Calculated properties

1. rhombohedral AgCo [R-3m, no. 166], (11-20) facet, film thickness 8.1 Å: DFT (PBE) D(E) averaged from about 0.2 eV below to about 0.2 eV above E_F 1.116 states/eV per atom, electron spin polarization in an energy window around E_F -68.23 %, largest on-site spin moment 1.852 Bohr magnetons
2. monoclinic Hf2S6Zr [C2/m, no. 12], two-dimensional crystal, 2-layer-thick film: DFT-LDA E_vac − E_CBM 5.65 eV
3. trigonal AlGaP2 [P3m1, no. 156], (11-20) facet, film thickness 5.8 Å: DFT-LDA VBM depth below vacuum 5.91 eV
4. AuGaS2 [R3m], sheet, 4 layers: revPBE+D3(BJ) D(E) averaged from about 0.2 eV below to about 0.2 eV above E_F 0.233 states/eV per atom
5. C15 ZrV2 [Fd-3m]: DFT (PBEsol) D(E) averaged from about 0.4 eV below to about 0.4 eV above E_F 1.805 states/eV per atom
6. ilmenite-type AsLiO3, (11-20) facet, film thickness 4.8 Å: CHGNet 0.3.0 (machine-learned potential) E_surf 0.47 J/m^2
7. δ′-NNb: DFT (r2SCAN) D(E) averaged from about 0.4 eV below to about 0.4 eV above E_F 0.189 states/eV per atom
8. cubic H3RbZn [Pm-3m, no. 221]: PET-MAD-S 1.6 (machine-learned potential) cell volume per atom 12.1 A^3/atom
9. monoclinic CoFe3Ni4 [Pm, no. 6]: PET-OMat-S (machine-learned potential) Hill shear modulus 100.8 GPa, aggregate Young's modulus Y (VRH) 250.4 GPa, frequency of the highest optical mode at Γ in the computed cell 297.6 1/cm, energy relative to the composition-weighted average of Fe3Co5 and Fe3Ni5 in their Amm2 forms -5.585 meV atom⁻¹
10. hexagonal OsPZr [P-62m, no. 189], tantalum substitutional on zirconium, 16.7% Ta substitution: DFT (PBEsol) D(E) averaged from about 0.4 eV below to about 0.4 eV above E_F 0.434 states/eV per atom
11. orthorhombic NbSi4Ti [Amm2, no. 38], (0 1 0) facet, film thickness 5.3 Å: DFT (PBE) D(E) averaged from about 0.2 eV below to about 0.2 eV above E_F 0.658 states/eV per atom
12. orthorhombic InMg2Sn [Cmmm, no. 65]: DFT (PBE) K_0 43 GPa
13. D019 Fe3Ga, cadmium substitutional on gallium, 1 of 6 replaced: DFT (PBEsol) D(E) averaged from about 0.4 eV below to about 0.4 eV above E_F 0.777 states/eV per atom, electron spin polarization in an energy window around E_F -13.99 %, total spin magnetic moment of the cell 39.12 Bohr magnetons, largest on-site spin moment 2.212 Bohr magnetons
14. orthorhombic AgCuMg2Ni2Y4 [Amm2, no. 38]: PET-OMat-S (machine-learned potential) aggregate shear-wave velocity V_S 2.060 km/s, Debye temperature Θ_D from the average sound velocity 246.8 K
15. monoclinic AsGa4N3 [Cm, no. 8]: DFT (PBEsol) density 5.936 g/cm^3, average nearest-neighbor distance 2.023 Å, cell length a 12.61 Å, lattice constant b 3.356 Å, lattice parameter c 5.895 Å, angle between the a and c axes of the conventional cell 117.4 °
16. monoclinic CdHgS4Zn2 [Cm, no. 8], (0 1 0) facet, film thickness 3.9 Å: PET-MAD-S 1.6 (machine-learned potential) E_surf 0.30 J/m^2